Calculated properties

We ran harmonic transition-state theory on optB88-vdW//rev-vdW-DF2 on the elementary step CH3C(O)2CHC(CH2)O* + O* → CH3C(O)2CHC(CH)O* + OH* on Rh(100) (remark: the same calculation in rev-vdW-DF2 missed its lab check on barriers) and found that its log10 of the forward rate constant in site⁻¹ s⁻¹ at 200 °C and unit coverages is -0.9, its log10 of the forward rate constant in site⁻¹ s⁻¹ at 300 °C and unit coverages is 1.5, its log10 of the forward rate constant in site⁻¹ s⁻¹ at 400 °C and unit coverages is 3.2 and its log10 of the reverse rate coefficient in s⁻¹ per surface site at 300 °C, for unit coverages of the reacting species is 3.9.
When cyclo[CCH2CH2CCHCH2CHCH]_ads → cyclo[CCCH2CH2CCHCH2CH]_ads + H_ads at the iridium (100) surface is calculated with harmonic transition-state theory on rev-vdW-DF2 (remark: this method missed its lab check on barriers), the log10 of the forward rate coefficient in s⁻¹ at 200 °C is 12.0, the log10 of the forward rate coefficient in s⁻¹ at 300 °C is 12.2, the log10 of the forward rate coefficient in s⁻¹ at 400 °C is 12.3 and the log10 of the reverse rate coefficient in s⁻¹ per surface site at 300 °C, for unit coverages of the reacting species is 7.2.
We ran harmonic transition-state theory on optB88-vdW//rev-vdW-DF2 on the reaction Ru(CH2CHCH2)2(cod)* → Ru(CH2CHCH2)(CH2CHCH)(cod)* + H* on Ru(0001) precovered with 7.5 CO per nm² (1.59 nm² cell, cod: 1,5-cyclooctadiene) (remark: the same calculation in rev-vdW-DF2 missed its lab check on clean surfaces' barriers; may be too fast, as any rise to the separated fragments isn't counted) and found that its log10 of the forward rate coefficient in s⁻¹ at 200 °C is 6.5, its log10 of the forward rate coefficient in s⁻¹ at 300 °C is 7.6 and its log10 of the forward rate coefficient in s⁻¹ at 400 °C is 8.4.